Within HSE06 on r2SCAN geometries, a Zn atom (bonded to 4 O; 3.76 Å from the defect) at an O vacancy holding one H (charge +1; as H on metal; the missing O was bonded to 2 Ga and 1 Zn; nearest metals Ga at 1.8 Å, Zn at 1.9 Å, Zn at 2.5 Å, Ga at 3.2 Å and Zn at 3.6 Å) in amorphous Ga-Zn oxide (Ga:Zn = 1:2) (remark: such values missed their lab check; a learned potential made the glass; includes a lasting rearrangement of the glass) is found to have a ⁶⁷Zn quadrupole coupling C_Q (eQV_zz/h) of 34.4 MHz.

an isolated pair of neutral Br and Hf atoms (lowest electronic state found, relative to the separate atoms) was studied in scalar-relativistic Hartree-Fock (remark: not checked against measurements; lacks spin-orbit coupling, which matters here), where its pair interaction energy at an interatomic distance of 1.8 Å equals 5.309 eV, its pair interaction energy at an interatomic distance of 2 Å equals -0.114 eV and its pair interaction energy at an interatomic distance of 2.2 Å equals -2.507 eV.

SiH(NMe2)3 adsorbed on amorphous SiO2 with 4.1 Si-CH3 per nm² (adsorbed as the whole molecule, 0.69 per square nanometre) was studied in r2SCAN+rVV10 in VASP (remark: not checked against measurements; one small patch, and a learned potential made the glass), where its electronic adsorption energy ΔE_ads, exothermic negative equals -0.68 eV.

Within B2GP-PLYP-D3(BJ)//ωB97X-D3(BJ), gaseous MoF4Cl (name: chlorotetrafluoromolybdenum) (remark: not checked against measurements) is found to have a vertical ionisation energy (VIE) of 9.81 eV, an adiabatic ionisation energy of 9.62 eV, a VEA of 2.59 eV, an adiabatic electron affinity of 3.53 eV and a vertical detachment energy (VDE) of the anion of 4.01 eV.

4-atom Mo cluster on the TiN(111) surface terminated with a monolayer of NH substituting for the next N layer (most favorable adsorption geometry found, cluster unreacted with the surface) was studied in PBEsol (remark: the same calculation in r2SCAN+rVV10 missed its lab check; rests on an intact structure that is metastable against reacting with the surface; an idealized termination), where its island binding energy per atom with respect to well-separated adatoms (> 0 if bound) equals 0.77 eV, its single-atom removal energy, referenced to an isolated adatom on the surface equals 2.04 eV, its E_form per atom (vs. bulk metal) equals 2.19 eV, its mean adsorption energy per atom relative to free atoms (positive = exothermic) equals 4.93 eV and its ΔE of fission into supported clusters of size 2 and 2 equals 2.61 eV.

Within transition-state theory on optB88-vdW//r2SCAN+rVV10, bis(ethylcyclopentadienyl)ruthenium adsorbed on a full inhibitor layer of aniline (bound by aniline → C6H6N* + ½ H2; 1.9 per nm²) on bare Ru(0001) (1.57 nm² cell, gas at 10 Pa) (remark: not checked against measurements; with estimated vibrations) is found to have a log10 of the equilibrium fractional coverage by the intact molecule at 250 °C, ignoring reactions of -4.1.

Reacted BCl3 (split into BCl2 (on N and Si) and Cl (on Si)) on bare β-Si3N4(0001) (coverage 0.67 per nm²) was studied in r2SCAN on r2SCAN+rVV10 geometries (remark: the surface is metastable, as it has a lower form; other products may be lower), where its adsorption-induced vacuum level shift ΔE_vac (relative to the surface without adsorbate) equals -0.27 eV.

A boron-vacancy complex (V(Si)–B(Si)) in diamond cubic Si [Fd-3m] (charge -1, C3v symmetry, local vibrational mode: the only one, 2-fold degenerate) was studied in RPBE at r2SCAN's lattice (remark: the ground state's spin is unsure), where its harmonic frequency calculated in the 64-atom host supercell equals 691 cm-1.

the gas-phase reaction e + GeH3(NCO) → NCO⁺ + GeH3 + 2e was studied in ωB97M-V//ωB97X-D3(BJ) (remark: not checked against measurements), where its thermochemical threshold at 0 K equals 15.80 eV.

Within ωB97X-D3(BJ), gaseous PO2Br⁺ (doublet, cation of: bromodioxophosphorus) is found to have a zero-point vibrational energy of 0.217 eV.

The reaction Si-O + HF → Si-F + H-O of one molecule with one Si-O bond in non-crystalline Hf2Si2O5N2 (at one 1.6 Å bond picked for a low transition state, with the attacked Si bonded to 3 O and 1 N, and the leaving O to 1 Si and 1 Hf at an angle of 137° to the bond) was studied in transition-state theory on r2SCAN+rVV10 (remark: not checked against measurements; a learned potential made the glass; other bonds change too; the highest of 2 saddles; includes the molecule's move from another atom, where it may react more easily; the attacked bond doesn't fully break; no tunnelling or back reaction), where its log10 of the pre-exponential factor in s⁻¹ at 25 °C, including the zero-point contribution equals 11.9, its log10 of the pre-exponential factor in s⁻¹ at 400 °C, including the zero-point contribution equals 12.5 and its log10 of the pre-exponential factor in s⁻¹ at 900 °C, including the zero-point contribution equals 12.7.

an additional copper atom in the amorphous HfO2 matrix (net charge -1, mean of per-cell minimum-energy sites) was studied in r2SCAN (remark: a learned potential made the glass; charge or spin leaves the guest in some cells), where its QTAIM charge of Cu equals 0.02 e and its total spin moment M_tot equals 0 μ_B.

Boron hopping between interstitial positions in body-centered cubic Ta (path: the lowest for long-range travel) was studied in PBEsol, where its migration energy equals 1.04 eV.

monoclinic HfO2 [P21/c] was studied in r2SCAN+rVV10//rev-vdW-DF2 (remark: not checked against measurements), where its enthalpy of formation at 298 K from solid Hf and O2 gas at 1 bar (harmonic approximation) equals -3.855 eV/atom.

Within r2SCAN, C segregated at the Σ9 (221)[1-10] symmetric tilt grain boundary in bcc Mo (one solute per 0.89 nm² of boundary area) (remark: only its sign was checked against measurements) is found to have a change in ideal work of separation per segregant atom, Rice-Wang thermodynamic model, segregant at its most favourable site on either fracture surface (negative if embrittling) of 0.54 eV and a Δ(2γ_int), solute at its most stable site on either fracture surface of 0.10 J m-2.

A Ga atom (bonded to 4 O; 3.42 Å from the defect) at an O vacancy (charge +2; the missing O was bonded to 1 In, 1 Ga and 1 Zn; nearest metals Ga at 2.1 Å, In at 2.5 Å, Zn at 2.5 Å, In at 3.3 Å and Ga at 3.4 Å) in InGaZnO4 (amorphous, low density, 4.75 g/cm³) was studied in LAK on r2SCAN geometries (remark: such values missed their lab check; a learned potential made the glass), where its ⁷¹Ga quadrupole coupling constant (C_Q) equals -12.0 MHz.

tetragonal P42/nmc Hf0.5Zr0.5O2 with Y substituting 6.25% of the cation sites and charge-compensating vacancies on 1.56% of the O sites (εxx = εyy = +3% referred to the polar phase's (001) plane, this phase's own lowest-energy orientation, one SQS realization, Hf15Zr15Y2O63) was studied in r2SCAN+rVV10 (remark: the tetragonal cell is distorted, and is tetragonal only on average), where its Q_Bader(Y), mean equals 2.27 e, its Q_Bader(Hf), mean equals 2.72 e, its Q_Bader(Zr), mean equals 2.68 e and its Q_Bader(O), mean equals -1.36 e.

Within PBE0-D3(BJ)//ωB97X-D3(BJ), the gas-phase dissociation RuF3 → RuF2 + F (remark: not checked against measurements) is found to have a BDE at 0 K of 3.17 eV.

a pair of neutral He atoms in vacuum (lowest-energy state found, separate α and β spatial orbitals) was studied in scalar-relativistic r2SCAN, where its S² expectation value at an internuclear distance of 0.25 Å equals 2.00, its S² expectation value at an internuclear distance of 0.3 Å equals 2.00, its S² expectation value at an internuclear distance of 0.35 Å equals 0.64, its S² expectation value at an internuclear distance of 0.4 Å equals 0.15, its S² expectation value at an internuclear distance of 0.45 Å equals 0.00 and its S² expectation value at an internuclear distance of 0.5 Å equals 0.00.

gaseous TiCl2(NMe2) (name: dichloro(dimethylamido)titanium) was studied in binary-encounter-Bethe (BEB) theory on Hartree-Fock orbitals with an ωB97M-V threshold (remark: not checked against measurements; its ionization threshold is unsure; Hartree-Fock's electronic state may differ from DFT's), where its total EI cross section (8 eV) equals 0.00367 Å², its total EI cross section (10 eV) equals 0.200 Å², its total EI cross section (12 eV) equals 0.468 Å², its total EI cross section (15 eV) equals 2.08 Å², its total EI cross section (20 eV) equals 5.86 Å² and its total EI cross section (30 eV) equals 11.2 Å².

Within HSE06 on r2SCAN geometries, an O atom (bonded to 3 Ga and 1 Zn at 1.90 to 2.03 Å) in amorphous gallium-zinc oxide (5:1 Ga:Zn) (defect-free, melt-quenched sample 1) (remark: such values missed their lab check; a learned potential made the glass) is found to have a C_Q (e²qQ/h) of ¹⁷O of -1.69 MHz.

Within r2SCAN-D4//ωB97X-D3(BJ), the dissociative (e,2e) reaction of gas-phase InH3(OH2) leading to neutral InH2(OH2) and the H⁺ ion (remark: not checked against measurements) is found to have a thermochemical threshold at 0 K of 16.61 eV.

Within optB88-vdW//rev-vdW-DF2, C6* (chain) → CCCCC* + C* on Rh(111) (chain-C6: a chain of bare carbon atoms) (remark: the same calculation in rev-vdW-DF2 missed its lab check) is found to have an activation energy (Ea) relative to the adsorbed reactant state of 1.32 eV.

Within r2SCAN+rVV10, polar orthorhombic (Pca21) Hf0.5Zr0.5O2 with Ba on 6.25% of the cation sites and compensating vacancies on 3.12% of the O sites ((001) film at +2% biaxial strain, one quasi-random Hf15Zr15Ba2O62 cell) is found to have a mean BEC of Ba of 2.83 e, a mean BEC of Hf of 5.22 e, a mean BEC of Zr of 5.26 e and a mean BEC of O of -2.63 e.